Computed values

ordered Zr0.75Ti0.25Zn2 (R3m) (+0.75% uniaxial strain along [0001]) was studied in CHGNet 0.3.0 (machine-learned potential), where its E(ε) − E(0) equals 0.167 meV per atom and its uniaxial stress (+ tensile, − compressive) equals 0.416 GPa. In3Ga5Te3Se5 (P3m1) (+3% biaxial strain in the (0001) plane) was studied in PBE+D3(BJ), where its volume equals 29.3 Å³/atom. ordered Zr0.5Ti0.5O2 (C2/m) (+1.6% uniaxial strain along [010]) was studied in GGA-PBEsol, where its volume equals 13.4 Å³/atom. IrWO5 (Amm2) (-0.8% biaxial strain in the (001) plane) was studied in GGA-PBE, where its volume equals 13.2 Å³/atom. cubic SrZrO3 was studied in PET-OMat-S (machine-learned potential) (remark: without LO-TO splitting), where its ω_max(Γ) equals 537 1/cm. Within SCAN, MoMnP2 (P-3m1) (on the lattice of CrMnP2) is found to have a net magnetic moment μ of 0.43 μB per atom. HfZrGe2O8 (Amm2) was studied in r2SCAN meta-GGA, where its density ρ equals 7.039 g/cm^3, its nearest-neighbor distance averaged over all atoms equals 1.927 Å, its unit-cell parameter a equals 3.560 Å, its lattice constant b equals 6.586 Å, its c-axis length equals 10.93 Å and its mean Ge-site bond distance (CN = 4) equals 1.906 Å. Fe2OS (R-3m) (on the lattice of Co2OS) was studied in SCAN (remark: doubtful), where its electronic DOS in a window of about ±0.2 eV centered on the Fermi energy equals 0.439 states/eV per atom. Within GGA-PBEsol, V2FeAu (P4/mmm) (at 4 GPa) is found to have a volume of 13.1 Å³/atom. Within optB88-vdW, HfTiNbN3 (P3m1) (-2.4% biaxial strain in the (0001) plane) is found to have an electronic DOS in a window of about ±0.2 eV centered on the Fermi energy of 0.404 states/eV per atom, an E(ε) − E(0) of 16.62 meV per atom and a half-trace of the in-plane stress tensor (compression negative) of -10.22 GPa. Within PET-OMat-S (machine-learned potential), RuV2NbO8 (C2/m) (remark: without LO-TO splitting) is found to have an ω_max(Γ) of 688 1/cm. Within GGA-PBEsol, NbTa3Si4 (Pmmm) (at 10 GPa) is found to have a calculated electronic band gap of 0.00 eV. Within GGA-PBEsol, ordered ZnS0.5Se0.5 (P-4m2) is found to have a lowest zone-center optical phonon frequency (negative if imaginary) of 69.89 1/cm and a ⟨ε∞⟩ of 6.722. Within PBE0, ordered MoS0.5Se1.5 (P-3m1) (P-3m1 order with 5% unlike pairs) is found to have a calculated electronic band gap of 1.60 eV. ordered PdGe0.25Si0.75 (R3) (on the lattice of Ni4GeSi3) was studied in TPSS, where its electronic DOS in a window of about ±0.2 eV centered on the Fermi energy equals 0.264 states/eV per atom. monoclinic Li2MnO3 was studied in GGA-PBEsol, where its net magnetic moment μ equals 0.00 μB per atom. Within MACE-MPA-0 (machine-learned potential), Si2GeSb4 (P21/m) is found to have a ΔEf of 0.35 eV per atom. Within PET-OMat-S (machine-learned potential), CdMg3SeTe3 (P4/mmm) is found to have a lowest zone-center optical phonon frequency (negative if imaginary) of -75.30 1/cm. GeSiS2Se2 (P1) (P1 order with 67% unlike pairs) was studied in DFT-LDA, where its volume equals 23.1 Å³/atom. Bi2RuFeO6 (C2/m) (at 4.5 GPa) was studied in AM05, where its net magnetic moment μ equals 0.42 μB per atom. Fe2CoPt (Pmm2) (+1.6% biaxial strain in the (001) plane, other dimensions held) was studied in GGA-PBE, where its calculated electronic band gap equals 0.00 eV. Within GGA-PBE, FeCoSi (P-3m1) (+1.2% biaxial strain in the (0001) plane) is found to have a unit-cell parameter a of 3.993 Å, a c-axis length of 4.833 Å, a density ρ of 7.111 g/cm^3, a nearest-neighbor distance averaged over all atoms of 2.401 Å, a shortest Si–X distance (X in the first shell) of 2.393 Å and a largest Si–ligand distance in the first coordination shell of 2.890 Å. PbCdSSe (Pmm2) was studied in GGA-PBE, where its volume equals 27.5 Å³/atom. Within PET-OMat-S (machine-learned potential), Ga3Al3As5Sb (P3m1) is found to have an arithmetic mean of the Voigt and Reuss shear moduli of 37.89 GPa, an aggregate Young's modulus Y (VRH) of 94.06 GPa, an elastic tensor component C11 of 117.4 GPa, an elastic tensor component C12 of 36.13 GPa, an elastic tensor component C13 of 28.34 GPa and an elastic tensor component C33 of 125.2 GPa. Within GGA-PBEsol, a two-dimensional structure of ReSSe (on the lattice of WSSe) is found to have a nearest-neighbor distance averaged over all atoms of 2.429 Å, a height difference Δz between the highest and lowest atoms of 3.248 Å and a mean Re-site bond distance (CN = 6) of 2.466 Å. K2CuSb (Cmcm) (+2% biaxial strain in the (001) plane) was studied in TASK, where its electron effective mass equals 0.47 m_0. WCrO6 (P4212) was studied in GGA-PBEsol, where its electronic DOS in a window of about ±0.4 eV centered on the Fermi energy equals 0.104 states/eV per atom. SnHg3Se3Te (P4mm) was studied in PET-OMAD-S (machine-learned potential) (remark: doubtful: it includes the strain energy of another functional's geometry), where its ΔEf equals -0.18 eV per atom. In experiments on AlN (P63mc), the band gap is 6.2 eV (wurtzite, 300 K, direct). wurtzite AlN (P63mc) was studied in GGA-PBE, where its calculated minimum vertical band gap equals 4.177 eV. Measurements on WSi2 (I4/mmm) find a formation enthalpy of -91.8 kJ/mol, or -0.317 eV/atom. WSi2 (Fm-3m) was studied in GGA-PBE (remark: doubtful: it includes the strain energy of another functional's geometry), where its ΔEf equals 0.54 eV per atom. Within GW (G0W0 from PBE), ordered Cd0.5Zn0.5Te (P3m1) is found to have a calculated electronic band gap of 1.33 eV. ordered Cd0.5Mg0.5Pt2 (P-6) was studied in SevenNet-0 (machine-learned potential), where its bulk modulus B equals 157 GPa.